Computed values

Compound & Case & Functional & Remark & Result \\
\hline
P absorbed interstitially just under the Si-terminated (112) surface of MoSi2 (tetragonal) & 1.2 P atoms/nm², most stable site up to 2.15 Å deep & RPBE on rescaled rev-vdW-DF2 geometries & the same calculation in rev-vdW-DF2 missed its lab check on pure metals; a host atom moved far off its site; metastable, as a structure with a displaced host atom lies over 1 eV lower & energy change on absorbing one phosphorus atom from PH3 gas, leaving 3/2 H2 in the gas phase (negative if energy is released) 3.67 eV; relative energy vs. surface P 4.37 eV \\
Ni/Si-terminated NiSi(111) with P in a subsurface interstitial position & axes b < a < c, 1.3 P atoms/nm², most stable site 2.15 to 4.3 Å deep & rev-vdW-DF2 & this method missed its lab check on pure metals; metastable, as a structure with a displaced host atom lies over 1 eV lower & energy change on absorbing one phosphorus atom from PH3 gas, leaving 3/2 H2 in the gas phase (negative if energy is released) 3.19 eV; relative energy vs. surface P 4.49 eV \\
subsurface O interstitial in Rh(110) & 1.6 O atoms/nm², most stable site 2.15 to 4.3 Å deep & rev-vdW-DF2 & this method missed its lab check on pure metals & oxygen absorption energy from H2O gas with release of H2 gas (positive = endothermic) 3.49 eV; relative energy vs. surface O 3.38 eV \\
Al/Rh-terminated RhAl(110) with C in a subsurface interstitial position & 1.3 C atoms/nm², most stable site up to 2.15 Å deep & r2SCAN+rVV10 on rescaled rev-vdW-DF2 geometries & the same calculation in rev-vdW-DF2 missed its lab check on pure metals & ΔE_abs of C vs. gas-phase CH4 − 2 H2 (negative = exothermic) 4.21 eV; relative energy vs. surface C 1.00 eV \\
Al-terminated Al3Ta(110) with subsurface interstitial Si & 1.4 Si atoms/nm², most stable site 2.15 to 5 Å deep & BEEF-vdW on rescaled rev-vdW-DF2 geometries & the same calculation in rev-vdW-DF2 missed its lab check on pure metals; metastable, as a structure with a displaced host atom lies over 1 eV lower & absorption energy (Si taken from solid Si, negative if exothermic) 3.19 eV \\
subsurface H interstitial in Cu(100) & 1.7 H atoms/nm², most stable site up to 2.15 Å deep & r2SCAN+rVV10 on rescaled rev-vdW-DF2 geometries & the same calculation in rev-vdW-DF2 missed its lab check on pure metals & absorption energy of H relative to ½ H2(g) (negative = exothermic) 0.57 eV; relative energy vs. surface H 0.82 eV \\
subsurface H (interstitial) at stepped Mo(321) & 1.8 H atoms/nm², most stable site 2.15 to 4.3 Å deep & RPBE on rescaled rev-vdW-DF2 geometries & the same calculation in rev-vdW-DF2 missed its lab check on pure metals & absorption energy of H relative to ½ H2(g) (negative = exothermic) 0.66 eV; relative energy vs. surface H 1.32 eV \\
Si-terminated CoSi2(111) with subsurface interstitial Cl & 2.0 Cl atoms/nm², most stable site 2.58 to 5.16 Å deep & r2SCAN+rVV10 on rescaled rev-vdW-DF2 geometries & the same calculation in rev-vdW-DF2 missed its lab check on pure metals; the thin clean slab is slightly more stable with its upper planes slid; a whole plane shifted sideways, so it may depend on the slab's size & energy change on inserting one Cl atom into the solid from gaseous HCl with evolution of ½ H2 gas (negative if energy is released) 5.43 eV; relative energy vs. surface Cl 6.43 eV \\